zinc-blende GaSb, substitutional silicon on the gallium site, q = +1 by PBEsol (partly with r2SCAN force constants) + T-matrix (remark: not checked against measurements; the defect's scattering is probably a little low; a weak resonance can come from the cell's size; the host's gap nearly or wholly closes in this functional) => resonance frequency for phonon scattering 2.4 THz
As-doped 2H-WS2 (P63/mmc) with 1.56% of S sites substituted (5.7×10²⁰ cm⁻³), periodically doped bulk layered solid, neutral dopants, cell held at the pristine r2SCAN+rVV10 size and shape, no spin-orbit interaction by LAK on r2SCAN+rVV10 geometries (remark: not checked against measurements) => shift of the valence band maximum on doping, referenced to the host atomic cores 0.065 eV, valence-band-edge spectral weight after doping 98 %, projection of the VBM state onto As 1.5 %, dopant-induced CB edge shift (host-core reference) 0.019 eV, spectral weight retained by the conduction band edge 98 %, As contribution to the conduction band minimum 0.2 %
polar orthorhombic ZrO2 (space group 29) with cation-site Mg at 3.12% and compensating O vacancies on 1.56% of the O sublattice, (001) film, εxx = εyy = -3%, single SQS cell (Zr31MgO63), lowest unconstrained switching pathway found, 32 f.u. switched by DFT-PBEsol (remark: not checked against measurements; the path passes a structure below both polar states) => polarization reversal barrier 22.7 meV per formula unit
atomic Cl adsorbed on Rh(211) by detailed balance with unit sticking on r2SCAN+rVV10//rev-vdW-DF2 (remark: the same calculation in rev-vdW-DF2 missed its lab check on binding energies; the slab's lower magnetic state isn't used) => log10 of the thermal desorption rate constant k_des in s⁻¹ at 200 °C -28.4, log10 of the thermal desorption rate constant k_des in s⁻¹ at 300 °C -21.0, log10 of the thermal desorption rate constant k_des in s⁻¹ at 400 °C -15.8
H-covered Si(111), neutral Al atom on Si's site, A = 1.15 nm² per surface cell by rev-vdW-DF2//r2SCAN+rVV10 (remark: r2SCAN+rVV10 missed its lab check) => segregation energy from the eighth atomic layer to the top atomic layer (negative if favourable) 0.09 eV, segregation energy from the eighth atomic layer to the second atomic layer (negative if favourable) 0.09 eV, segregation energy from the eighth atomic layer to the third atomic layer (negative if favourable) -0.04 eV, segregation energy from the eighth atomic layer to the fourth atomic layer (negative if favourable) 0.00 eV, segregation energy from the eighth atomic layer to the top atomic layer, with that site's H gone to the gas as ½ H2 (negative if favourable) 0.17 eV
Br atom elimination from SF2Br upon gas-phase electron capture to leave the SF2⁻ anion by CCSD(T)//ωB97X-D3(BJ) (remark: not checked against measurements) => thermochemical threshold Eth(0 K) -1.06 eV
BaNi2Ge2 in I4/mmm, at the r2SCAN equilibrium geometry by r2SCAN + spin-orbit coupling + Boltzmann transport with a constant mean free path (remark: the same calculation in r2SCAN missed its lab check; so anisotropic that a polycrystal's value can lie far from the mean) => normal Hall coefficient at 295 K (low field along a, negative for n-type conduction) 1.95 ×10⁻¹⁰ m³/C, 295 K low-field ordinary Hall coefficient (B along c, electrons negative, holes positive) -0.014 ×10⁻¹⁰ m³/C, low-field ordinary Hall constant at 295 K, averaged over field directions (positive if hole-like) 1.30 ×10⁻¹⁰ m³/C
Al7BN8 in Cm, interstitial Na, an ordered alloy, in the growth that favours it most, with chemical potentials relative to the elements of 0 eV for Na by r2SCAN with HSE06 band edges (remark: a lower state may be missing; not checked against measurements) => energy of formation for net charge +1 with the electron chemical potential at the VBM 0.30 eV, energy of formation for net charge 0 with the electron chemical potential at the VBM 4.54 eV, energy of defect formation with the Fermi level at the gap centre 2.85 eV
amorphous Si3N4 with surface densities of 4.3 NH2 and 4.3 NH per nm², reaction N-H* + MoO2Cl2 → N-MoO2Cl* + HCl at a full inhibitor layer of acetic acid (bound by AcOH + NH2* → C2H3O2* + NH3; 4.3 per nm²), A = 1.16 nm² per cell by r2SCAN+rVV10 (remark: one patch of a glass that a learned potential made; the slab has a lower form) => reacting H···Cl separation at the transition state 1.52 Å, reacting Mo···N separation at the transition state 2.00 Å, reacting N···H separation at the transition state 1.35 Å, reacting Mo···Cl separation at the transition state 2.97 Å
Si2H6 adsorbed on the Mo(110) surface precovered with 7.1 × 10^14 F atoms/cm², in-plane cell area 1.12 nm² by RPBE//rev-vdW-DF2 (remark: the same calculation in rev-vdW-DF2 missed its lab check on clean surfaces; the layer rearranges into a higher form than its reference, and a lower one may exist; an adsorbate has partly split; an adsorbed state may be short-lived; it may split as it lands) => adsorption energy E_ads (negative = bound) -1.13 eV
single gas-phase pair of neutral Ar and In atoms, lowest potential curve found, separated-atom asymptote set to zero by scalar-relativistic LDA (remark: not checked against measurements) => interaction energy at a separation of 0.6 Å 931.4 eV, interaction energy at a separation of 0.7 Å 549.9 eV, interaction energy at a separation of 0.8 Å 331.9 eV, interaction energy at a separation of 0.9 Å 209.8 eV, interaction energy at a separation of 1 Å 138.3 eV, interaction energy at a separation of 1.1 Å 93.74 eV
acetone adsorbed on Si(100)-(2×1), with one Cl on each dimer atom, coverage 0.85 per nm², reacted: its O on 1 Si, 1 of its C on 1 Si, inserted into a surface bond, and in the surface 1 Si-Si bond opened by HSE06-D3//r2SCAN+rVV10 (remark: not checked against measurements; other products may be lower) => reactive adsorption energy relative to the gas-phase molecule (negative = exothermic) -0.60 eV
rutile GeO2 in P4_2/mnm, substitutional silicon on the oxygen site, dopant-favourable growth limit, (Δμ_Si, Δμ_O) = (-3.61, -2.73) eV with respect to the elements by r2SCAN with HSE06 band edges (remark: not checked against measurements) => energy of formation for net charge +2 with the electron chemical potential at the VBM 2.22 eV
Mo(PF3)6* on Si-terminated Mo3Si(110) precovered with 8.9 Si*/nm², in-plane cell area 2.03 nm² by optB88-vdW//rev-vdW-DF2 (remark: the same calculation in rev-vdW-DF2 missed its lab check on clean surfaces) => adsorption energy E_ads (negative = bound) -0.81 eV, weakening of adsorption relative to the clean surface (positive if weaker) -0.11 eV
alpha-quartz SiO2 in P3_221, hydrogen in an interstitial position complexed with hydrogen in an interstitial position, N↑ − N↓ equivalent to 1 μB at q = -1 and 0 μB at q = -2 by DFT-r2SCAN (remark: one charge is never the lowest (negative U); the pair isn't bound at some charges; one vibration describes it poorly; such values missed their lab check) => S (q = -1, from the q = -2 geometry) 62, effective vibrational energy ħΩ of the charge -1 state along the -1/-2 configuration coordinate 31 meV, S (q = -2, from the q = -1 geometry) 46, effective vibrational energy ħΩ of the charge -2 state along the -1/-2 configuration coordinate 47 meV, luminescence band width at 0 K for capture of a hole by the defect with charge -2 0.58 eV
a-TiO2 slab with 4.1 surface OH per nm², bis(ethylcyclopentadienyl)ruthenium adsorbed on a full inhibitor layer of acetylacetone (enol) (bound by Hacac + OH* → C5H7O2* + H2O; 2.0 per nm²), A = 1.46 nm² per cell by transition-state theory on rev-vdW-DF2//r2SCAN+rVV10 (remark: not checked against measurements; one patch of a glass that a learned potential made; with estimated vibrations) => Ea(molecular desorption, 250 °C) in the Arrhenius rate law 0.85 eV, 150 °C rate constant for desorption as the intact molecule, as log10(k/s⁻¹) 8.1, 250 °C rate constant for desorption as the intact molecule, as log10(k/s⁻¹) 10.1, 350 °C rate constant for desorption as the intact molecule, as log10(k/s⁻¹) 11.4